First-principles data

Crystal & Symmetry & Theory & Electronic DOS in a window of about ±0.4 eV centered on the Fermi energy [states/eV per atom] \\
\hline
Ti2NbSi2 & P4/mbm & HSE03 & 0.409 \\